Compound	Space group	System	Method	Remark	Result
bare α-Al2O3(0001)	-	O atom (in C5H7O2; bonded to C, and to Al of the surface; accepting an H bond from O; one of 2 alike) of reacted acetylacetone (enol) (split into C5H7O2 (on Al) and H (on O)), coverage 0.73 per nm²	PBEsol ΔSCF on r²SCAN+rVV10 geometries	other products may be lower	O 1s core ionization energy (relative to the vacuum level of the surface with no adsorbate, calibrated using one experimental peak) 537.48 eV; O 1s binding energy shift relative to the substrate peak 2.02 eV
IrSi	Pnma	(010) surface, axes: 5.6 × 3.3 × 6.3 Å	optB88-vdW//rev-vdW-DF2	not checked against measurements	E_surf 1.98 J/m^2
an isolated pair of neutral B and Kr atoms	-	lowest electronic state found, positive if the Kr end is positive	scalar-relativistic r²SCAN	-	dipole moment function μ(R) at R = 2.6 Å 1.43 D; dipole moment function μ(R) at R = 2.8 Å 0.98 D; dipole moment function μ(R) at R = 3 Å 0.66 D
gas-phase reaction Al(CH3)3 + SiF(OSiH3)3 → Al(CH3)2F + Si(CH3)(OSiH3)3	-	second reactant: a molecular model of a fluoride; surface modeled: silica	transition-state theory with Eckart tunneling on PW6B95-D3(BJ)//ωB97X-D3(BJ)	not checked against measurements	log10(k∞/cm³ molecule⁻¹ s⁻¹) at 100 °C -22.2; log10(k∞/cm³ molecule⁻¹ s⁻¹) at 200 °C -20.9; log10(k∞/cm³ molecule⁻¹ s⁻¹) at 300 °C -19.9; log10(k∞/cm³ molecule⁻¹ s⁻¹) at 400 °C -19.2